Task: estimate the r2SCAN+D3(BJ) result for CNb₂Se₂ [R-3m].
Answer: volume 17.2 Å³/atom